At the DFT (PBE) level, Ba<sub>2</sub>ZrSnO<sub>6</sub> (P4/mmm) shows a hole conductivity effective mass (directional harmonic mean) of 1.183 m₀. According to DFT (PBEsol), Mg3Cd2O5 (I4/mmm) has a hole conductivity effective mass (directional harmonic mean) of 0.680 m₀. According to DFT (PBE), 2H-AgInO<sub>2</sub> (remark: doubtful: the gap is so narrow that the bands may be inverted) has a hole conductivity effective mass (directional harmonic mean) of 2.101 m₀. According to DFT (PBEsol), SnSi4Ge5 (Cm) (+1.6% uniaxial strain along [001]) (remark: doubtful: the gap is so narrow that the bands may be inverted) has a hole conductivity effective mass (directional harmonic mean) of 0.105 m₀. According to r2SCAN meta-GGA, InAl<sub>2</sub>N<sub>3</sub> (Cmc2<sub>1</sub>) (-0.75% uniaxial strain along [001]) (remark: doubtful) has a hole conductivity effective mass (directional harmonic mean) of 0.778 m₀. According to DFT (PBEsol), Na<sub>2</sub>Mg<sub>2</sub>CS (P4mm) (-0.75% biaxial strain in the (001) plane) (remark: doubtful) has a hole conductivity effective mass (directional harmonic mean) of 0.951 m₀. According to r2SCAN meta-GGA, Na<sub>3</sub>AsSe<sub>3</sub> (R3c) (on the lattice of Ag3AsSe3) (remark: doubtful) has a hole conductivity effective mass (directional harmonic mean) of 1.276 m₀. At the mBJ level, MgPbZnS<sub>3</sub> (P3m1) shows a hole conductivity effective mass (directional harmonic mean) of 0.507 m₀. According to SCAN, YSc<sub>2</sub>N<sub>3</sub> (P2/m) has a hole conductivity effective mass (directional harmonic mean) of 0.357 m₀. At the DFT-LDA level, CdZn<sub>2</sub>Te<sub>3</sub> (P3m1) (+1% uniaxial strain along [1-100]) shows a hole conductivity effective mass (directional harmonic mean) of 0.183 m₀, an energy relative to the unstrained structure of 0.472 meV atom⁻¹ and a longitudinal stress in uniaxial tension (+) or compression (−) of 0.523 GPa. According to DFT-LDA, Ga2Al2As3Sb (Pm) (remark: doubtful) has a hole conductivity effective mass (directional harmonic mean) of 0.300 m₀. At the vdW-DF-C09 level, HfZrS4 (P-4m2) shows a hole conductivity effective mass (directional harmonic mean) of 0.353 m₀. According to PBE+D3(BJ), CsCNSe (Pnma) (remark: doubtful) has a hole conductivity effective mass (directional harmonic mean) of 2.449 m₀. According to mBJ, BaPbTi<sub>2</sub>O<sub>6</sub> (P4/mmm) (on the lattice of BaPbZr2O6) (remark: doubtful) has a hole conductivity effective mass (directional harmonic mean) of 2.216 m₀. According to DFT (PBE), GaScO<sub>3</sub> (P3m1) has a hole conductivity effective mass (directional harmonic mean) of 1.104 m₀. According to r2SCAN meta-GGA, Ca2TiSnO6 (P4/mmm) (remark: doubtful) has a hole conductivity effective mass (directional harmonic mean) of 1.146 m₀. At the DFT-LDA level, HfZrO4 (Pc) (+1% biaxial strain in the (100) plane) shows a hole conductivity effective mass (directional harmonic mean) of 3.040 m₀, an energy relative to the unstrained structure of 2.630 meV atom⁻¹ and an average in-plane stress (σ<sub>xx</sub> + σ<sub>yy</sub>)/2 (tensile > 0) of 4.029 GPa. At the PBE+D3(BJ) level, SnPtS4 (P2/m) (on the lattice of TiPtS4) shows a hole conductivity effective mass (directional harmonic mean) of 0.545 m₀. At the DFT-LDA level, a sheet of HfZrN2Br2 (+6% uniaxial strain in its plane, at right angles to a shortest lattice vector, other dimensions held) (remark: doubtful) shows a hole conductivity effective mass (directional harmonic mean) of 1.596 m₀. At the GLLB-SC level, ordered PbS<sub>0.5</sub>Te<sub>0.5</sub> (Pmm2) shows a hole conductivity effective mass (directional harmonic mean) of 0.162 m₀. At the LAK level, Sr<sub>2</sub>InTaO<sub>6</sub> (I4/m) (remark: doubtful) shows a hole conductivity effective mass (directional harmonic mean) of 2.464 m₀. At the r2SCAN meta-GGA level, ordered KCl<sub>0.75</sub>Br<sub>0.25</sub> (R-3m) (+3% biaxial strain in the (0001) plane) shows a hole conductivity effective mass (directional harmonic mean) of 2.611 m₀, an energy relative to the unstrained structure of 4.367 meV atom⁻¹ and an average in-plane stress (σ<sub>xx</sub> + σ<sub>yy</sub>)/2 (tensile > 0) of 0.701 GPa. According to DFT (PBEsol), ZnV<sub>2</sub>O<sub>6</sub> (C2) (remark: doubtful) has a hole conductivity effective mass (directional harmonic mean) of 2.568 m₀. According to PBE+D3(BJ), rosiaite-type SrSb<sub>2</sub>O<sub>6</sub> (-2% uniaxial strain along [0001]) (remark: doubtful) has a hole conductivity effective mass (directional harmonic mean) of 3.629 m₀. At the DFT (PBE) level, ordered In<sub>0.25</sub>Sc<sub>0.25</sub>Al<sub>0.5</sub>N (Pm) (remark: doubtful) shows a hole conductivity effective mass (directional harmonic mean) of 2.316 m₀. At the DFT (PBE) level, ordered Ba<sub>0.5</sub>Sr<sub>0.5</sub>HfO<sub>3</sub> (P4/mmm) (-2% uniaxial strain along [001]) (remark: doubtful) shows a hole conductivity effective mass (directional harmonic mean) of 1.211 m₀. According to r2SCAN+D3(BJ), ordered Sn<sub>0.5</sub>Ge<sub>0.5</sub>SSe (Pm) (remark: doubtful) has a hole conductivity effective mass (directional harmonic mean) of 0.588 m₀. At the DFT-LDA level, ZrCl<sub>4</sub> (P2/c) (remark: doubtful) shows a hole conductivity effective mass (directional harmonic mean) of 1.422 m₀. At the DFT (PBE) level, InGa2N3 (Imm2) shows a hole conductivity effective mass (directional harmonic mean) of 0.199 m₀. At the DFT (PBE) level, BAlN2 (P-6m2) (remark: doubtful) shows a hole conductivity effective mass (directional harmonic mean) of 1.239 m₀. At the r2SCAN meta-GGA level, ordered Sn<sub>0.5</sub>Si<sub>0.25</sub>Ge<sub>0.25</sub>O<sub>2</sub> (Immm) (+2% biaxial strain in the (001) plane) shows a hole conductivity effective mass (directional harmonic mean) of 1.444 m₀. According to r2SCAN+D4, SbAl5PAs5 (Cm) (remark: doubtful) has a hole conductivity effective mass (directional harmonic mean) of 0.672 m₀.